First-principles data

periclase (MgO), Hg incorporated on the Mg sublattice, charge -1, spin 1/2, about Oh symmetry, nucleus: Hg with 6 O at 2.36 Å, part of the defect and with the most spin by r2SCAN on HSE06 geometries (remark: the isotropic part lacks core polarization) => ¹⁹⁹Hg isotropic hyperfine coupling constant A$_{iso}$ 25541 MHz, anisotropic ¹⁹⁹Hg hyperfine constant b (A∥ = a + 2b) 0.00 MHz
tetragonal SrTiO$_{3}$, Hg incorporated on the Ti sublattice, charge -1, spin 1/2, about C1 symmetry, nucleus: Hg with 6 O at 2.09 to 2.26 Å, part of the defect and with the most spin by DD-PBE0 on HSE06 geometries (remark: this charge is never the stable one; some of the distortion may be the host's own; the isotropic part lacks core polarization) => ¹⁹⁹Hg isotropic hyperfine coupling constant A$_{iso}$ -1432 MHz, anisotropic ¹⁹⁹Hg hyperfine constant b (A∥ = a + 2b) -160 MHz
4H-SiC (P63mc), Hg on Si's site, 4H polytype, charge +1, spin 3/2, on the hexagonal site of Si, about C3v symmetry, nucleus: Hg with 4 C at 2.18 to 2.19 Å, part of the defect, 2.18 Å from the atom with the most spin by HSE06 hybrid DFT (remark: the isotropic part lacks core polarization) => ¹⁹⁹Hg isotropic hyperfine coupling constant A$_{iso}$ -1130 MHz, anisotropic ¹⁹⁹Hg hyperfine constant b (A∥ = a + 2b) 1.15 MHz
C (Fd$\bar{3}$m, No. 227), substitutional Hg, charge +1, spin 3/2, about Td symmetry, nucleus: Hg with 4 C at 1.94 Å, part of the defect, 1.94 Å from the atom with the most spin by PBEsol on HSE06 geometries (remark: the isotropic part lacks core polarization) => ¹⁹⁹Hg isotropic hyperfine coupling constant A$_{iso}$ -523 MHz, anisotropic ¹⁹⁹Hg hyperfine constant b (A∥ = a + 2b) 0.00 MHz